{"formula": "NbN (niobium nitride)", "sg": "P-6m2, #187", "case": "Au solute, chemical potentials bounded by the elemental phases or spontaneous vacancy formation, competing compounds not considered", "xc": "RPBE on r2SCAN geometries", "remark": "the same calculation in r2SCAN missed its lab check", "equilibrium activation energy Q for diffusion via Nb vacancies in the Nb-rich limit, measured from its lowest-energy site [eV]": 5.22, "activation energy for Nb-vacancy-mediated diffusion at equilibrium under N-rich conditions, referenced to the most stable site [eV]": 3.31}
{"formula": "Nb4N3", "sg": "I4/mmm, #139", "case": "Mn solute, chemical potentials bounded by the elemental phases or spontaneous vacancy formation, competing compounds not considered", "xc": "PBEsol on r2SCAN geometries", "remark": "the same calculation in r2SCAN missed its lab check", "equilibrium activation energy Q for diffusion via Nb vacancies in the Nb-rich limit, measured from its lowest-energy site [eV]": 5.40, "activation energy for Nb-vacancy-mediated diffusion at equilibrium under N-rich conditions, referenced to the most stable site [eV]": 3.36}